DFT results

Within DFT-PBEsol, a Mo-on-Zn substitution (MoZn) in zinc nitride ZnN$_{6}$ (C2) (dopant: Mo, 12.5%) is found to have a net spin magnetic moment per cell of 2 Bohr magnetons.

Within DFT-PBEsol, a neutral P vacancy (VP) in Y$_{4}$SnPTe$_{2}$ (P2/m) (32-atom supercell, referenced to the pure elements) is found to have an E$_{form}$ of 4.07 eV.

Cd substituting for In in AgZnIn (P3m1) (1 in 9) was studied in DFT-r2SCAN (remark: doubtful), where its N(E) within ~0.4 eV of E$_{F}$ equals 0.283 states/eV per atom.

intermetallic YRuRhSn (F$\bar{4}$3m) was studied in DFT-HSE06, where its calculated E$_{g}$ equals 0.00 eV.

ZrGe (Cmcm) was studied in vdW-DF-cx (remark: doubtful: it includes the strain energy of another functional's geometry), where its formation energy equals -0.86 eV atom⁻¹.

Na substituting for Cd (site 2 of 2) in Pb4Cd3SeTe6 (P-1) (1 in 6) was studied in DFT-HSE06, where its calculated widest gap in the density of states around E$_{F}$ equals 0.782 eV and its calculated E$_{LUMO}$ − E$_{HOMO}$ equals 0.000 eV.

Within r²SCAN+rVV10, an intermetallic Ti$_{2}$Ni$_{2}$Zn$_{3}$(10$\bar{1}$1) slab (R$\bar{3}$m) (10.7-Å-thick slab) is found to have an electron work function of 3.41 eV.

Na2MnSnSe4 (I-4) was studied in DD-PBE0, where its calculated widest gap in the density of states around E$_{F}$ equals 2.066 eV, its calculated E$_{LUMO}$ − E$_{HOMO}$ equals 2.066 eV and its maximum local spin moment equals 4.320 Bohr magnetons.